First-principles data

Se [Pm-3m] by MACE-MPA-0 (machine-learned potential) -> K0 68 GPa [measured: Se (P3121): bulk modulus = 7.9 GPa (298 K, isothermal, crystalline)]
UBi2O6 [P-3m1], +3% biaxial strain in the (0001) plane, other dimensions held by HISS -> computed lowest direct band-gap energy E_dir 3.897 eV, reciprocal of the direction-averaged inverse hole effective mass 1.819 m_0
PbZrP2O8 [C2/m] by HSE06+BSE -> binding energy E_bind of the lowest momentum-direct exciton 1.021 eV, lowest bright exciton energy 5.028 eV, BSE refractive index at 589 nm 1.938
CsRbCa2Sb2 [P4mm] by HSE06 -> density 3.514 g/cc, nearest-neighbor distance averaged over all atoms 3.409 Å, unit cell dimension a 5.429 Å, lattice parameter c 8.689 Å, average distance from the Sb site to its 4 nearest neighbors 3.180 Å